First-principles data

Q: What does r2SCAN+U+rVV10 give for AlMoSCl4 (space group C2/c)?
A: The largest atomic moment is 2.03 μB, the magnetisation is 0.00 T and the lead of parallel spins over the best other order is -11.5 meV per magnetic atom.

Q: What does vdW-DF-cx give for monoclinic Bi<sub>5</sub>Br<sub>7</sub> (space group Cm)?
A: The formation energy is -0.52 eV per atom.

Task: estimate the HSE result for rhombohedral Cs<sub>2</sub>F<sub>6</sub>LuRb (space group R-3).
Answer: calculated least direct gap 8.19 eV and density 4.73 g/cm³

Task: estimate the r²SCAN result for hexagonal InLiLu (space group P-62m).
Answer: volume 22.5 Å³ per atom

Q: What does r2SCAN+U+rVV10 give for cubic vanadium(II) fluoride (space group Pa-3) (remark: the magnetic order is undecided)?
A: The magnetic moment is 0.00 μB per atom.

Task: estimate the rev-vdW-DF2 result for ErCuS2 (space group P3m1) (remark: 4f moments left out).
Answer: magnetic moment 0.00 μB per atom

Q: What does r²SCAN give for rhombohedral AsNiSc (space group R3m)?
A: The magnetic moment is 0.00 μB per atom.

Q: What does r2SCAN+rVV10 give for tetragonal Br<sub>4</sub>Cu<sub>2</sub>Mg (space group P-42m)?
A: The formation energy is -0.86 eV per atom.